Calculated properties

Q: What does r2SCAN give for a (001)-oriented surface of Ba1 Co1 S2 (P-1) (top layer Ba1 Co1 S2, then Ba1 Co1 S2, pattern: 1 of 2 that end so)?
A: The scalar surface stress ½ Tr f (positive if tensile) is 0.4 N/m.

Task: estimate the r2SCAN+U result for a (100)-oriented surface of F6 K2 Mo1 Na1 (Fm-3m) (top layer a half-occupied layer of K2F2, then NaMoF4).
Answer: scalar surface stress ½ Tr f (positive if tensile) 0.1 N/m

Task: estimate the r2SCAN result for a (100)-oriented surface of Mg2 Pd1 Y1 (Cmcm) (top layer Mg2 Pd1 Y1, then Mg2 Pd1 Y1).
Answer: scalar surface stress ½ Tr f (positive if tensile) 0.8 N/m

Q: What does r2SCAN give for a (110)-oriented surface of Ba2 O6 Ta1 Zr1 (Fm-3m) (top layer a half-occupied layer of O, then Ba2ZrTaO2)?
A: The scalar surface stress ½ Tr f (positive if tensile) is 0.7 N/m.